Q: What does r2SCAN on HSE06 geometries give for beryllium replacing aluminum (Be_Al) in α-Al₂O₃ (charge +2, spin 3/2, about C3 symmetry, nucleus: Al with 6 O at 1.83 to 2.00 Å, 2.0 Å from the atom with the most spin)?
A: The ²⁷Al CQ is 5.86 MHz and the net unpaired spin inside the atomic Voronoi polyhedron is -0.016 electrons.

Task: estimate the PBEsol on r2SCAN+rVV10 geometries result for a free-standing (101) film of 6 cation layers cut from tetragonal (P42/nmc) Hf0.5Zr0.5O2 (indexed on a 3.6 × 3.6 × 5.2 Å cell, Hf and Zr in alternate planes, with 2 H2O taken up on each face, doped with 2 La for Hf and 1 O vacancy per 45 Å² cell, dopants in the outermost cation layer at the face with the higher vacuum level before doping) (remark: not checked against measurements; includes a lasting rearrangement of the host).
Answer: energy to incorporate lanthanum from hexagonal La₂O₃ while expelling monoclinic HfO₂ -0.629 eV per La

Q: What does r2SCAN with semicore states give for an O atom (bonded to 4 Zn at 1.88 to 2.07 Å) in amorphous Ga-Zn oxide (Ga:Zn = 1:5) (defect-free, quenched sample 7) (remark: such values missed their lab check; a learned potential made the glass)?
A: The ¹⁷O quadrupole coupling C_Q (eQV_zz/h) is 2.89 MHz.

Q: What does r2SCAN with HSE06 band edges give for antimony replacing aluminum (Sb_Al) in cubic Ga₃AlP₄ in P-43m (ordered alloy)?
A: The transition level ε(2+/+) measured from the VBM is 1.11 eV, the transition level ε(2+/+) measured down from the CBM is 1.18 eV, the transition level ε(+/0) measured from the VBM is 1.55 eV and the transition level ε(+/0) measured down from the CBM is 0.74 eV.

Task: estimate the HISS result for P on Al's site in wurtzite AlN in P63mc (net spin 1 μB at charge -3 and 0 μB at charge -4) (remark: one charge is never the lowest (negative U); an unsure charge correction; such values missed their lab check).
Answer: emission linewidth at 0 K for hole capture by the -4 charge state 0.56 eV

Q: What does r²SCAN give for Fe migration by the vacancy mechanism in HfC in Fm-3m (on C's site, paired with a vacancy of C, rich limits set by the pure elements or spontaneous vacancies, ignoring other compounds) (remark: this method missed its lab check; diffusion in real samples may be far faster)?
A: The activation energy of diffusion with equilibrium vacancies, Hf-rich is 2.70 eV and the activation energy of diffusion with equilibrium vacancies, C-rich is 4.14 eV.

Task: estimate the r²SCAN result for interstitial Cu at the P core of the Lomer edge dislocation in cubic GaP in F-43m (Burgers vector 1/2⟨110⟩, line along ⟨110⟩, glide plane (001), core structure: 5/7 ring, one defect per 15.4 Å of line) (remark: this method missed its lab check in Si; may be much too strong, as the cell's other dislocations add to the shear; includes the potential of a charged line, which depends on the cell; the crystal between the cell's cores is strongly sheared).
Answer: defect–dislocation binding energy at EF = EV + 0.34 eV, positive for attraction 0.11 eV and defect–dislocation binding energy at EF = EV + 1.14 eV, positive for attraction 1.13 eV

Q: What does optB86b-vdW on r2SCAN geometries give for iron replacing carbon (Fe_C) in hexagonal MoC in P-6m2 (chemical potentials bounded by the elemental phases or spontaneous vacancy formation, competing compounds not considered) (remark: not checked against measurements)?
A: The solution energy of Fe under Mo-rich conditions, relative to bulk Fe is 3.96 eV and the solution energy of Fe under C-rich conditions, relative to bulk Fe is 4.41 eV.

Task: estimate the r²SCAN result for Zn on Ga's site next to a vacancy of Ga in InGaZnO4 in P2/m (with its cations ordered, net spin 3 μB at charge +1 and 2 μB at charge 0, in a metastable form at charge +1) (remark: the same atoms are lower as another defect; one charge would lose its carrier to a band; this method missed its lab check).
Answer: transition level ε(+/0) measured from the VBM -0.02 eV and transition level ε(+/0) measured down from the CBM 1.81 eV

Task: estimate the r²SCAN result for In on Ti's site in anatase TiO2 in I41/amd.
Answer: nearest-neighbor In-O distance (charge state +2) 2.03 Å, displacement of In from the lattice site in charge state +2 0.03 Å, nearest-neighbor In-O distance (charge state +1) 2.04 Å, displacement of In from the lattice site in charge state +1 0.12 Å, nearest-neighbor In-O distance (charge state 0) 2.06 Å and displacement of In from the lattice site in charge state 0 0.02 Å

Q: What does HSE give for interstitial O in non-crystalline Ga-Zn oxide of metal ratio Ga:Zn = 1:2 (where the defect of charge 0 is a peroxide species, first O coordinated to Ga at 1.89 Å and Zn at 1.98 Å, second to Zn at 1.96 and 1.98 Å) (remark: a learned potential made the glass; not checked against measurements, and a related check on crystals missed; a single hole may be bound too weakly; one site in one model; includes a lasting rearrangement of the glass; a lower form of another sort isn't counted)?
A: The effective electron correlation energy (U) is -0.67 eV.

Task: estimate the GGA-PBEsol result for perovskite KTaO3 with 6 Na for K in 8 formula units (one quasi-random cell, stress-free, space group P42mc) (remark: not checked against measurements).
Answer: maximum optical phonon frequency at Γ (40-atom cell, LO–TO splitting neglected) 941 cm-1